formula & case & functional & work function φ [eV] \\
\hline
TaC & film with its surfaces parallel to the (110) planes, thickness t ≈ 8 Å & PBEsol & 4.1 \\